r2SCAN meta-GGA gives LiNbO3-type lead nickelate (species: CO2 H2O) a −ΔE$_{rxn}$ for CO$_2$ uptake of 0.95 eV per molecule, a CO$_2$ mass uptake (step 1) of 7 %, a −ΔE$_{rxn}$ for H$_2$O uptake of 0.71 eV per molecule and a H$_2$O mass uptake (step 1) of 2.9 %.